formula & space group & case & theory & theoretical band-gap energy [eV] & experiment \\
\hline
InSb-I & - & - & PBEsol+SOC & 0.00 & band gap = 0.18 eV (sphalerite, at Γ) \\
orthorhombic SrCa$_{2}$SSe$_{2}$ & Immm & -3.6% biaxial strain in the (001) plane & QSGW & 3.81 & - \\
Sn2Ge3S2Te3 & Cm & - & r2SCAN & 0.57 & - \\
cubic Sn$_{6}$SiO$_{8}$ & F-43m & +1.12% shear strain between [110] and [001] & r2SCAN & 1.92 & - \\
Ge2Si & P3m1 & -1.5% biaxial strain in the (0001) plane & QSGW & 0.92 & - \\
orthorhombic CuSn$_{4}$ intermetallic & Ccce & +2% uniaxial strain along [010] & HSE06 & 0.00 & - \\
tetragonal AlPS$_{4}$ & I-4 & -1% biaxial strain in the (001) plane & PBEsol & 2.09 & - \\
Sc2RuCo3 & R-3m & - & r2SCAN & 0.00 & - \\